| compound | space group | system | theory | remark | highest-frequency Γ mode without LO–TO splitting [cm⁻¹] |
|---|---|---|---|---|---|
| RuIr5 | Cmmm | - | DFT-PBEsol | without LO-TO splitting | 226 |
| Sr2SnI6 | C2/m | under biaxial strain of +3% in the (001) plane | rVV10 | without LO-TO splitting | 136 |